First-principles data

| Crystal | Space group | Case | Method | Result |
|---|---|---|---|---|
| C4Ti3Zr | P-6m2, #187 | at the lattice parameters of Hf3ZrC4 | PBEsol | density of states N(E) averaged over approximately E_F ± 0.2 eV 0.199 states/eV per atom |
| Mo4TaW | Cmmm, #65 | - | PBEsol | density of states N(E) averaged over approximately E_F ± 0.2 eV 0.481 states/eV per atom; modulus of rigidity (Hill average) 125.3 GPa; Young's modulus E in the Hill approximation 326.8 GPa; polarization-averaged intraband plasma energy 7.085 eV; ρ_0λ averaged over transport directions 8.259 10⁻¹⁶ Ω m²; Poisson's ratio ν_H in the Hill approximation 0.304 |
| AgW4 | I4/mmm, #139 | - | rev-vdW-DF2 | density of states N(E) averaged over approximately E_F ± 0.2 eV 0.897 states/eV per atom |
| AlC4HfZr2 | Pmmm, #47 | - | r2SCAN-L | density of states N(E) averaged over approximately E_F ± 0.2 eV 0.404 states/eV per atom |